First-principles data

the Si DB (back-bond neighbors: 1 Ge, 1 O, 1 Si) near the SiO$_2$/strained Si$_{0.5}$Ge$_{0.5}$(001) interface (in-plane lattice constant of Si) (0.7 Å into the Si0.5Ge0.5 from interface 2, total charge -1, reaction: Si-H + H in a bond of the channel → bare Si + H2) was studied in HISS (remark: one path at one site in one model; the bonds that change differ from those named; the same calculation in HSE06 missed its lab check), where its activation energy of the forward reaction equals 1.38 eV.